DFT results

r²SCAN+rVV10 gives BiNbO4(100) on a RbHoSe2(10-14) substrate a work of separation W_sep of 0.82 J m⁻², a shortest distance across the interface of 2.23 Å and an interfacial dipole of 0.29 eV. r²SCAN gives the a-ZrO2–largely disordered TcZr interface, interfacial oxygen 7 nm⁻² (remark: a learned potential made the glass) a separated-electrode WF of 4.002 eV. r²SCAN with HSE06 band edges gives Re deposited on c-BN(110) (remark: this method failed its lab check) a Schottky barrier height for electrons of 3.08 eV and a Schottky barrier height for holes of 2.70 eV. r²SCAN predicts that ZrW2 deposited on GaN(10-10) has a γ_int of 0.48 J m⁻². r²SCAN+rVV10 with HSE06 band edges predicts that a film of MoSi2(001) on SrSe(100) (remark: this method failed a lab check: a barrier's change between two metals on one substrate) has a Schottky barrier height for electrons of 0.87 eV and a Schottky barrier height for holes of 2.07 eV. r²SCAN+rVV10 predicts that Hf(10-10) on a CsAgO(100) substrate has a shortest distance across the interface of 2.04 Å and an interfacial dipole of 2.09 eV. r²SCAN+rVV10 with HSE06 band edges predicts that a film of Y2C3(110) on CuInSe2(110) (remark: this method failed a lab check: a barrier's change between two metals on one substrate) has a Schottky barrier height for electrons of -0.33 eV and a Schottky barrier height for holes of 1.07 eV. r²SCAN+rVV10 with HSE06 band edges gives R-3m RbLuO2(10-14) on C2/c MgGeO3(11-1) a hole barrier from RbLuO2 into MgGeO3 of 0.25 eV and an electron barrier from MgGeO3 into RbLuO2 of 0.83 eV. r²SCAN+rVV10 with HSE06 band edges predicts that TbN(100) grown on BP(110) (remark: 4f levels left out) has a hole barrier from TbN into BP of 0.91 eV and an electron barrier from BP into TbN of -0.31 eV. r²SCAN+rVV10 with dielectric-dependent hybrid r²SCAN band edges gives MgGeAs2(101) grown on CuInSe2(101), fit 2 (remark: this method missed its lab check) a hole barrier from MgGeAs2 into CuInSe2 of 0.40 eV and an electron barrier from CuInSe2 into MgGeAs2 of 1.31 eV. r²SCAN predicts that the a-Al2O3–crystalline RhW interface, interfacial oxygen 7 nm⁻² (remark: a learned potential made the glass; this method failed its lab check) has an effective work function (EWF) of 5.546 eV. r²SCAN+rVV10 with HSE06 band edges gives the Pt3Sn(111)/HfSiO4(101) (zircon type) interface a Schottky barrier height for electrons of 4.08 eV.